Simulation summary

Task: estimate the r2SCAN meta-GGA result for GaFe3C [R-3m].
Answer: net spin moment 0.00 μB per atom

Task: estimate the r²SCAN+U+rVV10 result for CaAgMoCl6 [P-31c].
Answer: net spin moment 0.33 μB per atom

Q: What does r2SCAN meta-GGA give for Ga6Fe6Ti [Immm]?
A: The net spin moment is 1.06 μB per atom.

Task: estimate the r2SCAN meta-GGA result for Ni9Co2Mn [P4/mmm].
Answer: net spin moment 1.19 μB per atom

Task: estimate the r2SCAN meta-GGA result for In6TiZr5 [Immm].
Answer: net spin moment 0.00 μB per atom

Q: What does r2SCAN meta-GGA give for Ni3Co3Cr2 [Pmmm]?
A: The net spin moment is 0.16 μB per atom.

Q: What does r2SCAN meta-GGA give for Al3AgCe [I4mm]?
A: The net spin moment is 0.00 μB per atom.

Task: estimate the r²SCAN+U result for Ba3PuZr2O9 [P-3m1].
Answer: net spin moment 0.00 μB per atom

Q: What does r2SCAN meta-GGA give for AuCoSc2 [P4/mmm]?
A: The net spin moment is 0.00 μB per atom.

Task: estimate the r²SCAN+rVV10 result for OsCs2I2Cl4 [I4/mmm].
Answer: net spin moment 0.00 μB per atom

Q: What does r2SCAN meta-GGA give for AgCaF4 [I41/a]?
A: The net spin moment is 0.00 μB per atom.

Q: What does r²SCAN+rVV10 give for PuCe2Rb2S6 [C2/m]?
A: The net spin moment is 0.55 μB per atom.

Task: estimate the r2SCAN meta-GGA result for Ga3FeLa2 [P63/mmc].
Answer: net spin moment 0.00 μB per atom

Q: What does r²SCAN+U+rVV10 give for KSrFeCl5 [C2/c]?
A: The net spin moment is 0.50 μB per atom.

Task: estimate the r2SCAN meta-GGA result for TlCeMnS3 [Pnma].
Answer: net spin moment 0.00 μB per atom

Task: estimate the r²SCAN+U result for CoTi4P6O24 [R-3].
Answer: net spin moment 0.09 μB per atom